Simulation summary

Task: estimate the r2SCAN+rVV10 result for pyridine adsorbed on bare cubic TaN(100), distorted (1.54 nm² cell) (remark: a structure isn't fully relaxed; the ideal slab's distortion is peculiar to this cell).
Answer: shift in the slab cell's dipole moment caused by adsorption (positive end towards vacuum counted as positive) -0.03 e Å, change in work function upon adsorption 0.00 eV, zero-point vibrational energy correction to E_ads -0.02 eV and entropy of adsorption in the harmonic approximation at 250 °C and 1 bar -198 J/(mol K)

Q: What does rev-vdW-DF2//r2SCAN+rVV10 give for MoCl5 adsorbed on a full inhibitor layer of butanethiol (bound by BuSH → C4H9S* + ½ H2; 5.4 per nm²), less one molecule per cell, on bare Pt(111) surface (lateral cell area: 1.67 nm²) (remark: not checked against measurements; the inhibitors move aside, over an unknown barrier)?
A: The non-dissociative adsorption energy (negative if bound) is -1.26 eV.

Q: What does r2SCAN+rVV10 give for HfCl4 adsorbed on a full inhibitor layer of aniline (bound by aniline → C6H6N* + ½ H2; 3.0 per nm²), less one molecule per cell, on bare Rh(111) surface (lateral cell area: 0.99 nm²) (remark: not checked against measurements; r2SCAN+rVV10's magnetism here may be an artefact; the inhibitors move aside, over an unknown barrier)?
A: The non-dissociative adsorption energy (negative if bound) is -1.95 eV.

Q: What does transition-state theory on r2SCAN+rVV10 give for tricarbonyl(trimethylenemethane)ruthenium adsorbed on a full inhibitor layer of bis(dimethylamino)dimethylsilane (bound by SiMe2(NMe2)2 → SiC4H12N* + C2H6N*; 1.3 per nm²) on clean C54-TiSi2(001) surface (lateral cell area: 1.57 nm²) (remark: not checked against measurements; the adsorbed molecule has taken so much charge that it has all but reacted; the slab has a lower form; with estimated vibrations)?
A: The activation energy for molecular desorption from the Arrhenius equation at 250 °C is 1.60 eV, the log10 of the rate constant for non-dissociative desorption in s⁻¹ at 150 °C is 0.1, the log10 of the rate constant for non-dissociative desorption in s⁻¹ at 250 °C is 3.7 and the log10 of the rate constant for non-dissociative desorption in s⁻¹ at 350 °C is 6.2.

Q: What does transition-state theory on HSE06-D3(BJ)//r2SCAN+rVV10 give for tetrakis(dimethylamido)hafnium adsorbed on a full inhibitor layer of (dimethylamino)trimethylsilane (bound by SiMe3(NMe2) + H* → SiC3H9* + C2H7N; 2.3 per nm²), less one molecule per cell, on hydroxylated rutile-type SnO2(110) with 4.7 μ1-OH and 4.7 μ2-OH per nm² (lateral cell area: 1.29 nm²) (remark: not checked against measurements; sensitive to the slab's thickness; with estimated vibrations)?
A: The activation energy for molecular desorption from the Arrhenius equation at 250 °C is 1.03 eV, the log10 of the rate constant for non-dissociative desorption in s⁻¹ at 150 °C is 6.8, the log10 of the rate constant for non-dissociative desorption in s⁻¹ at 250 °C is 9.2 and the log10 of the rate constant for non-dissociative desorption in s⁻¹ at 350 °C is 10.7.

Task: estimate the transition-state theory on rev-vdW-DF2//r2SCAN+rVV10 result for the reaction HfCl4 → HfCl3* + Cl* at a full inhibitor layer of 1,3-diisopropylimidazol-2-ylidene (bound by IiPr → IiPr*; 1.3 per nm²), less one molecule per cell, on bare Cu(111) (1.48 nm² cell, gas at 10 Pa) (remark: not checked against measurements; the product can fall back, so it assumes a further step that takes 1 s; with estimated vibrations).
Answer: log10 of the site-normalised net rate (s⁻¹) at 150 °C, parallel reactions not considered -1.3, log10 of the site-normalised net rate (s⁻¹) at 250 °C, parallel reactions not considered -3.2 and log10 of the site-normalised net rate (s⁻¹) at 350 °C, parallel reactions not considered -4.6

Task: estimate the transition-state theory on optB88-vdW//r2SCAN+rVV10 result for the reaction [C6H4FN]H* + Hf(NMe2)4 → [C6H4FN]Hf(NMe2)3* + HNMe2 (Hf(NMe2)4 = tetrakis(dimethylamido)hafnium) at a full inhibitor layer of FC6H4NH2 (bound by FC6H4NH2 + OH* → C6H5NF* + H2O; 3.3 per nm²) on amorphous HfO2 with 6.7 OH per nm² (1.19 nm² cell, gas at 10 Pa) (remark: not checked against measurements; an unconfirmed saddle; one patch of a glass that a learned potential made; other bonds change too; with estimated vibrations).
Answer: log10 of the site-normalised net rate (s⁻¹) at 150 °C, parallel reactions not considered -9.2, log10 of the site-normalised net rate (s⁻¹) at 250 °C, parallel reactions not considered -8.8 and log10 of the site-normalised net rate (s⁻¹) at 350 °C, parallel reactions not considered -8.6

Q: What does transition-state theory on rev-vdW-DF2//r2SCAN+rVV10 give for the reaction [C12H28NSi]* + HfCl4 → Cl* + [C12H28NSi]HfCl3* at a full inhibitor layer of (dimethylamino)dimethyl(octyl)silane (bound by SiMe2(nOct)(NMe2) → SiC12H28N* + ½ H2; 1.9 per nm²), less one molecule per cell, on bare Ru(0001) surface (supercell area 1.57 nm², p_gas = 10 Pa) (remark: not checked against measurements; from a constrained structure, not a true saddle; the product can fall back, so it assumes a further step that takes 1 s; the reference layer relaxed to a lower form; with estimated vibrations)?
A: The log10 of the site-normalised net rate (s⁻¹) at 150 °C, parallel reactions not considered is -10.1, the log10 of the site-normalised net rate (s⁻¹) at 250 °C, parallel reactions not considered is -10.7 and the log10 of the site-normalised net rate (s⁻¹) at 350 °C, parallel reactions not considered is -11.0.